Computed values

compound, space group, functional, remark, result
CsSnI3, P4/mbm, r²SCAN+rVV10, -, rigidity modulus 8.4 GPa; tensile modulus 21.9 GPa; Poisson's ratio σ 0.31; density ρ 4.58 g/cm³; bulk modulus (K) 18.8 GPa; A^U 1.3
C22H14BrN3, Cc, hybrid DFT (HSE06), -, calculated Eg (direct) 3.17 eV; calculated band gap in the presence of spin-orbit coupling 3.16 eV
Zr6Os7Al16, Fm-3m, DFT (r2SCAN), -, cell volume per atom 16 Å^3/atom
IrPd2Sn4, R-3m, DFT (r2SCAN), -, real part of the dielectric function at 633 nm 2.3; ε″(633 nm) 20
TlCdBr2Cl, P4/mmm, r²SCAN+rVV10, -, conduction-band density-of-states effective mass 0.23 m_0; effective density of states in the conduction band at 300 K 2.8e+18 per cm³; ΔE to next CB 3.91 eV; mh 0.72 m_0; effective hole mass for density of states calculations 2.0 m_0; effective density of states in the valence band at 300 K 6.9e+19 per cm³
ZnVMoO4, C2/c, hybrid DFT (HSE06), -, calculated band gap Eg 1.9 eV
CuAuGe, P4/nmm, DFT (r2SCAN), -, perceptual lightness L* 88; a* (CIELAB colour) -2; b* (CIELAB color) 0.00; C* value in CIELAB color space 2
garnet-type Ca3Ga2Ge3O12, -, DFT (r2SCAN), -, conduction-band effective mass 0.36 m_0
C17H17N3O3, P-1, r²SCAN+rVV10, -, mean atoms-in-molecules (AIM) basin volume for C 9.0 Å³; mean atoms-in-molecules (AIM) basin volume for H 6.2 Å³; mean atoms-in-molecules (AIM) basin volume for O 15.5 Å³; mean atoms-in-molecules (AIM) basin volume for N 14.8 Å³
YbAuIn, P-62m, DFT (r2SCAN), -, interband part of Im ε(ω) at a photon energy of 0.5 eV 78; interband part of Im ε(ω) at a photon energy of 0.75 eV 56; interband part of Im ε(ω) at a photon energy of 1 eV 28; interband part of Im ε(ω) at a photon energy of 1.25 eV 25; interband part of Im ε(ω) at a photon energy of 1.5 eV 24; interband part of Im ε(ω) at a photon energy of 2 eV 18
AgTe2, Pa-3, r²SCAN+rVV10, -, spectral reflectance R(λ) at 450 nm 35 %; spectral reflectance R(λ) at 550 nm 44 %; spectral reflectance R(λ) at 633 nm 38 %; spectral reflectance R(λ) at 650 nm 37 %
Cs3Tm2YS6, C2/m, hybrid DFT (HSE06), 4f levels left out, calculated Eg (direct) 3.39 eV
T1-Mo5Si3, -, DFT (r2SCAN), -, dip position in the reflection spectrum 540 nm; reflectivity at the dip wavelength 52 %
FeRu2Ir, Pnma, DFT (r2SCAN), -, N(EF) including spin-orbit coupling 0.88 per eV per atom; SOC-corrected cohesive energy 5.79 eV atom⁻¹
Tl2WOF5, I4mm, r²SCAN+U+rVV10, -, ab-plane effective electron mass 1.1 m_0; electron effective mass along c 0.45 m_0
PbHg2UO6, R-3, hybrid DFT (HSE06), -, calculated Eg (direct) 2.89 eV; calculated band gap in the presence of spin-orbit coupling 2.53 eV; calculated lowest direct bandgap including spin-orbit interaction 2.73 eV
NaEuP2S6, P-1, DFT (r2SCAN), -, μ_Eu 6.41 μB
Y4PtIn3, P4/mmm, DFT (r2SCAN), -, shortest Y–Pt distance 3.00 Å; shortest Y–In distance 3.27 Å
La2RhPt7P, Amm2, DFT (r2SCAN), -, DOS at EF 0.42 per eV per atom
K4SrPu3O12, Im-3m, DFT (r2SCAN), -, formation energy relative to the convex hull 0.0 meV atom⁻¹; cohesive energy per atom 5.09 eV atom⁻¹; density ρ 6.08 g/cm³; energy of formation including the spin-orbit interaction -2.714 eV atom⁻¹
La3Al4Si6, P-3m1, DFT (r2SCAN), -, rigidity modulus 42.8 GPa; tensile modulus 109 GPa; Poisson's ratio σ 0.27; density ρ 4.07 g/cm³; bulk modulus (K) 78.4 GPa; A^U 0.53
Y2CuGa12, P4/nbm, DFT (r2SCAN), -, DOS at EF 0.19 per eV per atom
LuCo2Ge2, I4/mmm, DFT (r2SCAN), -, electron occupation of the 5d subshell per lutetium atom 2.3; barycentre of the filled part of the Lu 5d band referenced to the Fermi energy -3.36 eV; electron occupation of the 4f subshell per lutetium atom 14; barycentre of the filled part of the Lu 4f band referenced to the Fermi energy -5.19 eV; electron occupation of the 3d subshell per cobalt atom 8.0; barycentre of the filled part of the Co 3d band referenced to the Fermi energy -2.10 eV
BaSn4Bi2, C2/m, r²SCAN+rVV10, -, spectral extent of optical hyperbolicity 0.00 eV; ⟨ε2^inter⟩ (800–2500 nm) 61